Calculations on Sc_Zr–V_O in monoclinic ZrO2 (charge 0, spin 1/2, on the O site with 3 Zr at a mean 2.09 Å, about C1 symmetry, nucleus: Zr with 6 O at 2.04 to 2.26 Å, with the most spin) with HSE (remark: hardly checked against measurements for such a metal; the orbital term is left out, and may be large; the isotropic part lacks core polarization) yield a ⁹¹Zr dipolar hyperfine term T (A∥ = a_iso + 2T) of -14.9 MHz.